{"compound": "a-InGaZnO4 (low density, 4.75 g/cc)", "system": "Zn atom (bonded to 4 O; 3.16 Å from the defect) at an O vacancy holding one H (charge +1; as H on metal; the missing O was bonded to 2 Ga and 1 Zn; nearest metals Zn at 2.0 Å, Ga at 2.5 Å, Ga at 3.3 Å, In at 3.6 Å and In at 3.7 Å)", "method": "r2SCAN", "remark": "such values missed their lab check; a learned potential made the glass; includes a lasting rearrangement of the glass; the sign means little, as η is near 1", "⁶⁷Zn quadrupolar coupling constant C_Q [MHz]": -15.5, "quadrupole asymmetry parameter η": 0.93}